Crystal; System; Method; Remark; Result
amorphous oxide with a metal composition of In:Ga:Zn = 1:4:1; O atom (bonded to 3 In at 2.03 to 2.14 Å), no defects, quench #6; HSE06 on r2SCAN geometries; "such values missed their lab check; a learned potential made the glass"; ¹⁷O quadrupole coupling constant (C_Q) 5.65 MHz
low-density amorphous InGaZnO4 (4.75 g/cm³); "O atom (bonded to 1 Ga and 3 Zn; to 1 Ga and 2 Zn without the defect; 2.44 Å from the defect) at an O vacancy with one H 4.1 Å away (charge +1; as H on metal; the missing O was bonded to 2 Ga and 1 Zn; the metals nearest to the vacant site are Zn at 2.0 Å, Ga at 2.5 Å, Ga at 3.3 Å, In at 3.6 Å and In at 3.7 Å)"; HSE06 on r2SCAN geometries; "such values missed their lab check; a learned potential made the glass; includes a lasting rearrangement of the glass"; ¹⁷O quadrupole coupling constant (C_Q) 3.23 MHz
amorphous In-Ga-O with In:Ga = 1:1; "O atom (bonded to 3 Ga; 3.08 Å from the defect) at interstitial H (charge -1; as H on metal; nearest metals In at 1.8 Å, In at 2.1 Å, In at 3.1 Å, Ga at 3.3 Å and Ga at 3.3 Å)"; HSE06 on r2SCAN geometries; "such values missed their lab check; a learned potential made the glass; usually not the lowest form at this charge; includes a lasting rearrangement of the glass"; ¹⁷O quadrupole coupling constant (C_Q) 5.63 MHz
amorphous oxide with a metal composition of In:Ga:Zn = 2:3:1; "O atom (bonded to 1 In, 1 Ga and 2 Zn; 2.90 Å from the defect) at an O vacancy holding one H (charge +1; as H on metal; the missing O was bonded to 2 Ga and 1 Zn; nearest metals Ga at 1.7 Å, Zn at 2.2 Å, Ga at 2.2 Å, Zn at 2.8 Å and Ga at 3.2 Å)"; HSE06 on r2SCAN geometries; "such values missed their lab check; a learned potential made the glass; includes a lasting rearrangement of the glass"; ¹⁷O quadrupole coupling constant (C_Q) 3.27 MHz
amorphous In-Zn-O with In:Zn = 2:1; "O atom (bonded to 2 In and 2 Zn; 3.78 Å from the defect) at an O vacancy (charge +2; the missing O was bonded to 3 In and 1 Zn; nearest metals Zn at 2.1 Å, In at 2.4 Å, In at 2.5 Å, In at 3.0 Å and Zn at 3.7 Å)"; HSE06 on r2SCAN geometries; "such values missed their lab check; a learned potential made the glass; includes a lasting rearrangement of the glass"; ¹⁷O quadrupole coupling constant (C_Q) -3.30 MHz
amorphous oxide with a metal composition of In:Ga:Zn = 3:1:1; "O atom (bonded to 2 In and 1 Ga; to 3 In and 1 Ga without the defect; 1.82 Å from the defect) at interstitial H (charge -1; as a hydroxyl; nearest metals Ga at 2.5 Å, In at 2.7 Å, Ga at 2.7 Å, In at 2.9 Å and Ga at 3.1 Å)"; LAK on r2SCAN geometries; "such values missed their lab check; a learned potential made the glass; it may ionize in a larger cell; metals trap two of the electrons, and in HSE06 such forms are almost never as stable as charge +1; includes a lasting rearrangement of the glass"; ¹⁷O quadrupole coupling constant (C_Q) -3.04 MHz
amorphous In-Ga-O with In:Ga = 1:5; "O atom (bonded to 1 In and 2 Ga; 3.69 Å from the defect) at an O vacancy (charge +2; the missing O was bonded to 1 In and 2 Ga; nearest metals Ga at 2.1 Å, In at 2.3 Å, Ga at 3.1 Å, Ga at 3.5 Å and In at 3.6 Å)"; DFT-r2SCAN; "such values missed their lab check; a learned potential made the glass"; "¹⁷O quadrupole coupling constant (C_Q) 6.08 MHz; quadrupolar asymmetry parameter ηQ 0.37"
amorphous oxide with a metal composition of In:Ga:Zn = 10:1:1; "O atom (bonded to 4 In; 3.01 Å from the defect) at interstitial H (charge -1; as a hydroxyl; nearest metals In at 2.5 Å, In at 2.7 Å, In at 2.8 Å, Ga at 2.8 Å and Ga at 2.9 Å)"; DFT-r2SCAN; "such values missed their lab check; a learned potential made the glass; it may ionize in a larger cell; metals trap two of the electrons, and in HSE06 such forms are almost never as stable as charge +1"; "¹⁷O quadrupole coupling constant (C_Q) -3.07 MHz; quadrupolar asymmetry parameter ηQ 0.50"
amorphous oxide with a metal composition of In:Ga:Zn = 1:3:6; O atom (bonded to 2 Ga and 2 Zn at 1.89 to 2.50 Å), no defects, quench #6; HSE06 on r2SCAN geometries; "such values missed their lab check; a learned potential made the glass"; ¹⁷O quadrupole coupling constant (C_Q) -2.78 MHz
amorphous In-Ga-O with In:Ga = 2:1; "O atom (bonded to 3 In; 1.67 Å from the defect) at interstitial H (charge +1; as a hydroxyl; nearest metals In at 2.3 Å, In at 2.6 Å, In at 2.7 Å, In at 2.7 Å and Ga at 3.0 Å)"; LAK on r2SCAN geometries; "such values missed their lab check; a learned potential made the glass"; ¹⁷O quadrupole coupling constant (C_Q) 4.10 MHz
amorphous In-Ga oxide (In:Ga = 3:1); "O atom (bonded to 4 In; 3.21 Å from the defect) at an O vacancy holding two H (charge +2; as one H on metal and a hydroxyl; the missing O was bonded to 4 In; nearest metals In at 2.2 Å, In at 2.2 Å, In at 2.2 Å, In at 2.7 Å and In at 3.8 Å)"; DFT-r2SCAN; "such values missed their lab check; a learned potential made the glass"; "¹⁷O quadrupole coupling constant (C_Q) -1.90 MHz; quadrupolar asymmetry parameter ηQ 0.22"
amorphous In-Zn-O with In:Zn = 1:1; "O atom (bonded to 2 In and 2 Zn; 3.85 Å from the defect) at interstitial H (charge +1; as a hydroxyl; nearest metals Zn at 2.5 Å, In at 2.6 Å, In at 2.6 Å, In at 2.7 Å and In at 3.1 Å)"; HSE06 on r2SCAN geometries; "such values missed their lab check; a learned potential made the glass; includes a lasting rearrangement of the glass"; ¹⁷O quadrupole coupling constant (C_Q) 2.39 MHz